Compound; Case; Theory; Remark; Result
the reaction Ru(PhEt)(chd)* → Ru(cyclo[CH2CHCHCHCHCH])(PhEt)* + H* on Ru(0001) precovered with 1.3 PhEt per nm²; 1.59 nm² cell, PhEt: ethylbenzene, chd: 1,3-cyclohexadiene; optB88-vdW//rev-vdW-DF2; the same calculation in rev-vdW-DF2 missed its lab check on clean surfaces' barriers; "transition-state energy relative to the adsorbed reactant 0.67 eV; change in transition-state energy from the clean surface, with both energies relative to the gas 0.10 eV"
Mo(CH₂CHCH₂)(CO)* → Mo(CH₂CHCH₂)* + CO* on Mo(321); -; RPBE//rev-vdW-DF2; the saddle has no imaginary mode on a rigid slab; transition-state energy relative to the adsorbed reactant 0.73 eV
reaction CO* → C* + O* on Si-terminated C54-TiSi2(111) precovered with 13.2 Si per nm²; A = 1.36 nm²; optB88-vdW//rev-vdW-DF2; "the same calculation in rev-vdW-DF2 missed its lab check on clean surfaces' barriers; the surface itself rearranges; the search may have missed a lower arrangement of the layer"; "transition-state energy relative to the adsorbed reactant 0.37 eV; ETS − E(separately adsorbed products) 1.78 eV; TS energy vs. gas-phase reactant -0.53 eV"
dissociation of H from adsorbed AlH₃(N(CH₃)₃), leaving AlH₂(N(CH₃)₃)* with H* also adsorbed, at Rh(111); -; r²SCAN+rVV10//rev-vdW-DF2; "the same calculation in rev-vdW-DF2 missed its lab check; it probably has a faster way to split; the slab's lower magnetic state isn't used"; "transition-state energy relative to the adsorbed reactant 0.06 eV; TS energy vs. gas-phase reactant -4.59 eV"
W(OH)Cl₄(ads) → WOCl₄(ads) + H(ads) on Si-terminated tetragonal WSi₂(112); -; RPBE//rev-vdW-DF2; "the surface itself rearranges; only an estimate, as no saddle converged"; transition-state energy relative to the adsorbed reactant 0.73 eV
reaction Ta(N(CH3)2)5* → Ta(CH3NCH2)(N(CH3)2)4* + H* on N-terminated ε-TaN(10-11); -; r²SCAN+rVV10//rev-vdW-DF2; the same calculation in rev-vdW-DF2 missed its lab check; "transition-state energy relative to the adsorbed reactant 0.32 eV; TS energy vs. gas-phase reactant -2.86 eV"
the reaction Ni(iPr-amd)* → Ni(CH3CH(CH2)NC(CH3)NCH(CH3)CH3)* + H* on Al/Ni-terminated NiAl(110); iPr-amd: N,N'-diisopropylacetamidinate; RPBE//rev-vdW-DF2; the barrier may be too low, as DFT didn't follow the whole path; transition-state energy relative to the adsorbed reactant 0.85 eV
SiCl₃(ads) → SiCl₂(ads) + Cl(ads) on Si-terminated tetragonal MoSi₂(112); -; RPBE//rev-vdW-DF2; -; transition-state energy relative to the adsorbed reactant 0.61 eV
CH₃N(C)CHC* → CH₃NC* + CHC* on Ni(111); -; RPBE//rev-vdW-DF2; -; transition-state energy relative to the adsorbed reactant 1.30 eV
the reaction Al(N(CH3)2)2(acac)* → Al(N(CH3)2)(acac)* + N(CH3)2* on Al/Rh-terminated RhAl(110); acac: acetylacetonate; rev-vdW-DF2; this method missed its lab check; "transition-state energy relative to the adsorbed reactant 0.35 eV; TS energy vs. gas-phase reactant -1.94 eV"
Al(Me-amd)Cl₂* → AlCl₂* + Me-amd* on Al/Sc-terminated Al₃Sc(111); Me-amd: N,N'-dimethylacetamidinate; optB88-vdW//rev-vdW-DF2; "the same calculation in rev-vdW-DF2 missed its lab check; a pose with a barely broken bond is lower"; transition-state energy relative to the adsorbed reactant 0.36 eV
splitting of adsorbed H₂ into 2 adsorbed hydrogen atoms on the iridium (111) surface carrying 5.8 CO species per square nanometer; A = 1.03 nm²; r²SCAN+rVV10//rev-vdW-DF2; "the same calculation in rev-vdW-DF2 missed its lab check on clean surfaces' barriers; the saddle is mainly another motion than the bond's breaking"; "transition-state energy relative to the adsorbed reactant 0.06 eV; ETS − E(separately adsorbed products) 1.02 eV; TS energy vs. gas-phase reactant -0.03 eV"